formula; symmetry; case; functional; remark; result
gas-phase ion-pair process e⁻ + MgF(OH) → MgF⁺ + OH⁻ + e⁻; -; -; r2SCAN-D4//ωB97X-D3(BJ); not checked against measurements; thermochemical threshold energy at 0 K 10.72 eV
thermal ALD of IrSi on Si-terminated IrSi(011) (axes b < a < c) from IrF6, then Si2Cl6, then H2; -; doses: 10 Pa for 2 s then 100 Pa for 10 s then 100 Pa for 10 s, with 5 s purges; a mean-field microkinetic model on r2SCAN+rVV10//rev-vdW-DF2 (worse than guessing on published processes); "this model missed its lab check; saturation is unsure, as dense layers rebuild the surface; self-limited growth, off the film's composition"; "net Ir growth per cycle (300 °C) 1.3 atoms/nm²; net Si growth per cycle (300 °C) 0.00 atoms/nm²; net Ir growth per cycle (400 °C) 1.3 atoms/nm²; net Si growth per cycle (400 °C) 0.00 atoms/nm²"
Ba:HfO₂ in the antipolar Pbca phase, 3.12 cation% Ba, with compensating V_O on 1.56% of O sites; -; coherent with the (111) plane of the polar phase at +1% biaxial strain, in its own most stable orientation, one SQS supercell (Hf₃₁BaO₆₃); r2SCAN+rVV10; -; "effective coordination number of Ba 7.4; mean bond length of Ba 2.625 Å; effective coordination number of Hf 6.7; mean bond length of Hf 2.138 Å; effective coordination number of O 3.3; mean bond length of O 2.137 Å"
a-InGaZnO₄ at a low density of 5.24 g/cm³; -; "O atom (bonded to 1 In, 2 Ga and 1 Zn; 2.80 Å from the defect) at an O vacancy (charge 0; the missing O was bonded to 1 In and 2 Zn; nearest metals In at 1.7 Å, Zn at 1.7 Å, Zn at 2.9 Å, Ga at 3.1 Å and Ga at 3.3 Å)"; r²SCAN; "not checked against measurements; a learned potential made the glass; with the core hole its sign may differ"; "initial-state O 1s binding-energy shift (relative to its element's mean in the defect-free film) 0.99 eV; initial-state O 1s binding-energy shift (relative to the same atom without the defect) 0.12 eV"
Rh(CH₂CHCH₂)₃ adsorbate on Rh(211); -; -; rev-vdW-DF2; "this method missed its lab check; some starts fell apart, so it may be short-lived"; "adsorption energy (negative if bound) -4.30 eV; formation energy (against Rh(s), CH4(g) and H2(g)) 6.14 eV"
wurtzite-type AlN with magnesium substituted on 12.5% and tin on 12.5% of the cation sites; -; zero stress, single Al₃₆Mg₆Sn₆N₄₈ SQS, homogeneous polarization switching via the nonpolar h-BN-like phase; r2SCAN+rVV10; -; "volume per cation site (at the transition state) 21.08 Å³; c/a ratio (at the transition state) 1.282; theoretical band gap (at the transition state) 2.19 eV"
SiO₂/Si₀.₇₅Ge₀.₂₅(001) system with the in-plane lattice parameter fixed to that of Si; -; "O atom (bonded to 2 Si at 1.64 Å with an angle of 133°; 2.3 Å from the defect's centre; 0.4 Å into the amorphous SiO2 from the interface) at a regular Si-Si bond (charge 0; 1.4 Å into the Si0.75Ge0.25 from the interface) in a stack"; HSE06; "one small model of the interface; the alloy is an ordered stand-in; atoms move off their sites"; intrinsic-atomic-orbital (IAO) charge of O (ground state) -0.89 e
hydrolytic cleavage of the Si-Si bond of Si(SiH₃)F₂-SiH₃ in liquid water (cluster model for Si); -; 3 additional explicit water molecules, pure water, associative mechanism; DLPNO-CCSD(T)/CBS//B3LYP-D4 plus ωB97M-V/SMD solvation; "this method missed its lab check; in ωB97M-V/SMD it lies below a neighboring minimum, so is no barrier from that side"; Gibbs energy of the third transition state relative to the separated reactants (3 H transfers, 25 °C) 81.1 kJ/mol
gas-phase reaction SiH3(OSiH3) → SiH3 + OSiH3; -; -; a collision-limit estimate on ωB97M(2)//PBE0-D3(BJ); not checked against measurements; "log10 of an upper bound on the high-pressure rate constant in s⁻¹ (200 °C) -41.0; log10 of an upper bound on the high-pressure rate constant in s⁻¹ (300 °C) -30.6; log10 of an upper bound on the high-pressure rate constant in s⁻¹ (400 °C) -23.3"
the reaction SiCl2* → SiCl* + Cl* on Ir(111); -; -; harmonic transition-state theory on r2SCAN+rVV10//rev-vdW-DF2; the same calculation in rev-vdW-DF2 missed its lab check on barriers; "log10 of the forward rate constant in s⁻¹ (200 °C) 10.6; log10 of the forward rate constant in s⁻¹ (300 °C) 11.0; log10 of the forward rate constant in s⁻¹ (400 °C) 11.3; log10 of the backward rate constant in s⁻¹ (300 °C, per site at unit coverages) 7.7; log10 of the reaction probability per collision from the gas (300 °C) 0.0"
AsH₃/NH-terminated TiN(111), NH filling the next N layer; -; intact molecule, surface coverage 1.08 nm^-2; r2SCAN+rVV10; "not checked against measurements; an idealized termination"; adsorption energy (negative if bound) -0.23 eV
hydroxylated α-cristobalite SiO₂(101) (4.9 OH/nm², single silanols); -; "etch step (*O)Si(OH)3 + HCOOH(g) → *OH + Si(OCHO)(OH)3(g) (HCOOH breaking the last Si-O back bond; once the site has reacted with 2 H2O), 1.63 nm² surface cell"; HSE06-D3(BJ)//r2SCAN+rVV10; -; "theoretical gap of the thin slab with its surface states (before the step) 7.71 eV; highest occupied level of the slab (before the step, relative to vacuum) -9.18 eV; lowest unoccupied level of the slab (before the step, relative to vacuum) -1.47 eV; theoretical gap of the thin slab with its surface states (at the transition state) 7.24 eV; theoretical gap of the thin slab with its surface states (after the step, with any gaseous product gone) 7.45 eV; highest occupied level of the slab (after the step, with any gaseous product gone, relative to vacuum) -8.79 eV"
single Ca atom on freestanding graphene with a divacancy whose 4 edge carbons each bind a single H; -; -; RPBE on r2SCAN+rVV10 geometries; not checked against measurements; "barrier to pass through the sheet from where it lands 1.74 eV; barrier to pass through the sheet from its deepest site 1.86 eV"
adsorbed CCHCHCC on Sc–Si-terminated ScSi(010) (lattice constants ordered c < a < b); -; -; rev-vdW-DF2; this method missed its lab check; formation energy (against CH4(g) and H2(g)) 6.77 eV
non-crystalline HfO₂ with 6.7 surface OH groups per square nanometer; -; "reaction O-H* + Ru(tmm)(CO)3 → O-Ru(CO)3(tmm·H)* (Ru(tmm)(CO)3 = tricarbonyl(trimethylenemethane)ruthenium) at a full inhibitor layer of acetic acid (bound by AcOH + OH* → C2H3O2* + H2O; 6.7 per nm²), less one molecule per cell,, 10 Pa gas pressure, 1.19 nm² cell"; transition-state theory on r2SCAN+rVV10; "not checked against measurements; a surface atom is drawn up, over an unknown barrier; an unconfirmed saddle; one patch of a glass that a learned potential made; the product can fall back, so it assumes a further step that takes 1 s; with estimated vibrations"; "log10 of the net rate per site in s⁻¹, ignoring competing reactions (150 °C) -21.5; log10 of the net rate per site in s⁻¹, ignoring competing reactions (250 °C) -20.2; log10 of the net rate per site in s⁻¹, ignoring competing reactions (350 °C) -19.3"
solid YF₃; Pnma; etch reaction YF3(s) + 2 HCl(g) → YFCl2(g) + 2 HF(g); rev-vdW-DF2//r2SCAN+rVV10; only r2SCAN+rVV10 has a lab check's verdict; overall reaction energy per atom removed 4.29 eV